Simulation summary

MS1 predicts that the point defect V_C⁰ in MgB2C2 (Pnnm, orthorhombic) (supercell size: 60 atoms) has a calculated largest energy gap near the Fermi level of 1.049 eV and a calculated energy gap between occupied and unoccupied states of 0.034 eV.
r2SCAN+SOC gives a MoTa(110) slab (I4/mmm, tetragonal) (t_film = 14.4 Å) a work function Φ of 4.01 eV.
N12-SX gives an Al2InNAs2(11-20) slab (P3m1, trigonal) (t_film = 9.6 Å) a CBM depth below vacuum of 4.07 eV.
rVV10 predicts that the point defect As_Se in Sb6S2Se2Te5 (C2/m, monoclinic) (dopant: As, 16.7%) has a density of electronic states g(E) within roughly 0.4 eV on either side of the Fermi level of 0.312 states/eV per atom.
DFT (r2SCAN) predicts that the point defect Pt_Al in 211 MAX phase AlTa2C (1 of 8 replaced) has a lattice parameter a of 3.080 Å, a lattice parameter c of 13.95 Å, an average distance from the dopant site to its 12 nearest neighbors of 2.970 Å and a relative variation of the volume per atom of 0.277 %.
HSE12s predicts that a Zn2Ir3Y3Mg(010) slab (Amm2, orthorhombic) (t_film = 12.2 Å) has a work function Φ of 2.96 eV.
WC predicts that a GaCo3Ti2(10-10) slab (P-3m1, trigonal) (t_film = 10.6 Å) (remark: doubtful: it includes the strain energy of another functional's geometry) has a surface energy per unit area of 2.82 J/m^2.
BEEF-vdW gives Mg8Rh2Au (P-1) a density of electronic states g(E) within roughly 0.4 eV on either side of the Fermi level of 0.360 states/eV per atom.
DFT-PBEsol predicts that the point defect Pb_Ag in Ag2KRbTe2 (P-3m1, trigonal) (1 of 8 replaced) has a ΔE_sub of 1.24 eV.
DFT (LDA) predicts that the point defect Bi_Se (site 2 of 3) in Rb2Sb2SSe3 (P1, triclinic) (1 of 12 replaced) (remark: doubtful: it includes the strain energy of another functional's geometry) has a ΔE_sub of 2.14 eV.
r2SCAN+rVV10+SOC predicts that Cu substituting for Ag (site 1 of 3) in Pd2Ag5 (C2/m) (1 in 20) has a density of electronic states g(E) within roughly 0.4 eV on either side of the Fermi level of 0.268 states/eV per atom.
DFT-PBEsol gives Mg substituting for Ti (next to 8 Mn) in Ti4Mn3Fe (P4/mmm) (1 in 16) a density of electronic states g(E) within roughly 0.4 eV on either side of the Fermi level of 0.908 states/eV per atom, a spin polarization near E_F of -39.13 %, a total spin moment m_s of the cell of 9.94 μB and a maximum atom-resolved spin moment of 1.400 μB.